Within r²SCAN+U, RuFeMg₂O₆ (space group R3) is found to have a specific heat capacity at constant volume c_V (T = 298 K) of 0.613 kJ/(kg K).

PtKIO₆ (space group P312) was studied in DFT-r2SCAN, where its specific heat capacity at constant volume c_V (T = 298 K) equals 0.362 kJ/(kg K).

VPbO₃Cl (space group Pnma) was studied in r²SCAN+rVV10, where its specific heat capacity at constant volume c_V (T = 298 K) equals 0.349 kJ/(kg K).

Within DFT-r2SCAN, BaZnC₂N₄ (space group Pbca) is found to have a specific heat capacity at constant volume c_V (T = 298 K) of 0.482 kJ/(kg K).

ZrGe₂O₆ (space group C2/c) was studied in DFT-r2SCAN, where its specific heat capacity at constant volume c_V (T = 298 K) equals 0.486 kJ/(kg K).

SrAsF5 (space group Pbcm) was studied in DFT-r2SCAN, where its specific heat capacity at constant volume c_V (T = 298 K) equals 0.591 kJ/(kg K).

CaFeTiP₃O₁₂ (space group R3c) was studied in r²SCAN+U, where its specific heat capacity at constant volume c_V (T = 298 K) equals 0.688 kJ/(kg K).

LiSO₃F (lithium fluorosulfate) (space group C2/m) was studied in r²SCAN+rVV10, where its specific heat capacity at constant volume c_V (T = 298 K) equals 0.923 kJ/(kg K).

Within DFT-r2SCAN, monoclinic lanthanum(III) phosphate is found to have a specific heat capacity at constant volume c_V (T = 298 K) of 0.434 kJ/(kg K).

Within r²SCAN+U, BaMo₂O₁₆P₄ (space group P2₁/c) is found to have a specific heat capacity at constant volume c_V (T = 298 K) of 0.526 kJ/(kg K).

RhPSe (space group P2₁3) was studied in DFT-r2SCAN, where its specific heat capacity at constant volume c_V (T = 298 K) equals 0.307 kJ/(kg K).

HgBeTe2 (space group Pmc21) was studied in r²SCAN+rVV10, where its specific heat capacity at constant volume c_V (T = 298 K) equals 0.196 kJ/(kg K).